{"compound": "rhombohedral InGa6As2Sb5", "space_group": "#160", "system": "neutral As self-interstitial (As_{i}), supercell of 42 atoms", "method": "r2SCAN+D3(BJ)-ATM", "density of states within about 0.4 eV of the Fermi level [states/eV per atom]": 0.101}
{"compound": "Ti2ZrSSe5", "space_group": "P3m1", "system": "Bi substituting for Se (site 3 of 5), 20% Bi", "method": "PBE+D3(BJ)", "density of states within about 0.4 eV of the Fermi level [states/eV per atom]": 0.384}
{"compound": "hcp Zn", "system": "(10-10) face, film thickness 13.6 Å", "method": "LDA (VWN)", "remark": "doubtful", "density of states within about 0.4 eV of the Fermi level [states/eV per atom]": 0.238}
{"compound": "In", "space_group": "I4/mmm", "system": "Pb substituting for In, 1 in 27", "method": "DFT (PBEsol)", "remark": "doubtful", "density of states within about 0.4 eV of the Fermi level [states/eV per atom]": 0.421}
{"compound": "hexagonal NiMoP2", "space_group": "#194", "system": "neutral antisite Mo on the P sublattice (MoP), supercell of 32 atoms", "method": "DFT (r2SCAN)", "density of states within about 0.4 eV of the Fermi level [states/eV per atom]": 0.343}
{"compound": "hexagonal Pd6Si2Ge", "space_group": "#174", "method": "PW91", "density of states within about 0.4 eV of the Fermi level [states/eV per atom]": 0.215}
{"compound": "tetragonal MnFeCo3Ni3", "space_group": "#115", "system": "Cu substitutional on Co (CuCo) (next to 4 Co, 4 Fe and 4 Ni), dopant: Cu, 8.33%", "method": "DFT (PBEsol)", "density of states within about 0.4 eV of the Fermi level [states/eV per atom]": 1.166, "spin polarisation near the Fermi level [%]": -6.06, "net spin moment of the cell [μB]": 44.1, "largest spin moment on one atom [μB]": 2.838}
{"compound": "4H(b)-TaSe2", "system": "Bi substitutional on Se (BiSe) (site 1 of 2), site fraction 1/24", "method": "PBE+D3(BJ)", "density of states within about 0.4 eV of the Fermi level [states/eV per atom]": 0.546}
{"compound": "In3GaSbN3", "space_group": "Pm", "method": "DFT (PBEsol)", "density of states within about 0.4 eV of the Fermi level [states/eV per atom]": 0.220}
{"compound": "rhombohedral CuGaTe2", "space_group": "#160", "system": "P substitutional on Te (PTe) (next to 1 Cu and 3 Ga), dopant: P, 12.5%", "method": "vdW-DF-cx", "remark": "doubtful: the average over energy may be far from the value at the Fermi level itself, and can even change the other way", "density of states within about 0.4 eV of the Fermi level [states/eV per atom]": 0.187}
{"compound": "orthorhombic ordered Hf0.6Zr0.4N", "space_group": "#71", "system": "C substitutional on N (CN) (site 3 of 3), dopant: C, 20%", "method": "LDA (VWN)", "density of states within about 0.4 eV of the Fermi level [states/eV per atom]": 0.287}
{"compound": "rhombohedral TaS2", "space_group": "#166", "system": "As substitutional on S (AsS) (site 1 of 2), site fraction 1/16", "method": "PBE+D3(BJ)", "density of states within about 0.4 eV of the Fermi level [states/eV per atom]": 0.441}
{"compound": "tetragonal Ti2PtAu", "space_group": "#123", "system": "neutral H in an interstitial position (H_{i}), supercell of 32 atoms", "method": "DFT (PBEsol)", "density of states within about 0.4 eV of the Fermi level [states/eV per atom]": 1.062}
{"compound": "orthorhombic Ti2CN", "space_group": "#65", "system": "Sn substitutional on Ti (SnTi) (site 1 of 4), dopant: Sn, 6.25%", "method": "DFT (r2SCAN)", "density of states within about 0.4 eV of the Fermi level [states/eV per atom]": 0.288}
{"compound": "monoclinic Ti3IrSi4", "space_group": "#6", "method": "vdW-DF", "remark": "doubtful: the average over energy may be far from the value at the Fermi level itself, and can even change the other way", "density of states within about 0.4 eV of the Fermi level [states/eV per atom]": 0.556}
{"compound": "tetragonal PtNi3Si4", "space_group": "#99", "system": "Co substitutional on Ni (CoNi) (site 2 of 3), dopant: Co, 16.7%", "method": "WC", "density of states within about 0.4 eV of the Fermi level [states/eV per atom]": 0.224}
{"compound": "orthorhombic ordered W0.125Mo0.875N", "space_group": "#25", "method": "DFT (r2SCAN)", "density of states within about 0.4 eV of the Fermi level [states/eV per atom]": 0.379}
{"compound": "rutile-type IrO2", "method": "TPSS", "density of states within about 0.4 eV of the Fermi level [states/eV per atom]": 0.478}
{"compound": "thiospinel NiCo2S4", "system": "As substitutional on S (AsS), dopant: As, 12.5%", "method": "DFT (PBEsol)", "density of states within about 0.4 eV of the Fermi level [states/eV per atom]": 0.431}
{"compound": "fcc Ir", "method": "DFT (PBE)", "density of states within about 0.4 eV of the Fermi level [states/eV per atom]": 0.936}
{"compound": "TiPtSe2Te2", "space_group": "Pm", "system": "neutral Se vacancy (next to 1 Pt and 2 Ti), 24-atom cell", "method": "PBE+D3(BJ)", "density of states within about 0.4 eV of the Fermi level [states/eV per atom]": 0.372}
{"compound": "Pt3NiAl4", "space_group": "R3", "system": "neutral H interstitial, 32-atom cell", "method": "BLYP", "density of states within about 0.4 eV of the Fermi level [states/eV per atom]": 0.146}
{"compound": "SnIrO4", "space_group": "I41md", "method": "DFT (PBEsol)", "remark": "doubtful", "density of states within about 0.4 eV of the Fermi level [states/eV per atom]": 0.408}
{"compound": "Nb2Si3C5", "space_group": "Imm2", "system": "B substituting for C (site 3 of 3), 10% B", "method": "r2SCAN+D3(BJ)-ATM", "density of states within about 0.4 eV of the Fermi level [states/eV per atom]": 0.406}